Compound & Case & Theory & Remark & Result \\
\hline
V_O plus 2 N replacing 2 neighboring O, near the a-Al2O3/a-InGaZnO4 heterointerface & 5.1 Å deep in a-Al2O3, measured from interface 1 & HSE06 & one site in one model; the defect moves or rebonds away from this site; includes a wider rearrangement of the stack; an unsure charge correction; this method missed its lab check & transition level above valence band of amorphous InGaZnO4 (+5/+3) 1.54 eV \\
N substituting for O near the a-SiO2/a-InGaZnO4 interface & interface 1, depth 2.5 Å into a-InGaZnO4, CN(Ga) = 1, CN(In) = 1, CN(Zn) = 1 & r2SCAN & one site in one model; a metastable level in HSE06; the glass itself may hold the carrier; a nearby site is lower; a lower state of another sort isn't counted; includes a wider rearrangement of the stack; not converged with the cell's size; the same calculation in HSE06 missed its lab check & transition level above valence band of amorphous InGaZnO4 (+3/+2) 0.38 eV \\